crystal & space group & case & method & remark & formation energy [eV] \\
\hline
NbTaK₂O₆ & P4/mmm, #123 & neutral interstitial potassium (Kᵢ), supercell size: 30 atoms, reference: pure elements & SevenNet-l3i5+D3(BJ) (machine-learned potential) & - & 3.9 \\
Cd₂SSe & Cm, #8 & neutral interstitial sulfur (Sᵢ), supercell size: 36 atoms, reference: pure elements & LDA & doubtful: it includes the strain energy of another functional's geometry & 0.7 \\